[hybrid DFT (HSE06)] Bi6 Ca1 O20 V4 in P-1, No. 2: enthalpy of formation = -1.95 eV/atom
[DFT (r2SCAN)] tetragonal calcium titanate, (100) surface: surface formation energy = 1.16 J/m^2
[DFT (r2SCAN)] Co9 La1 Si4 in I4/mcm, No. 140, (001) surface: surface formation energy = 2.21 J/m^2
[PBEsol+DMFT at 600 K with a fixed double counting] Fe6CoGe in R-3m: magnetic-ion share of the DMFT DOS at the gap edge where that share is smaller (0 if gapless or if a wide band sets the gap) = 0.00 %, site-averaged persistent magnetic moment μ_Fe in DMFT = 1.80 μB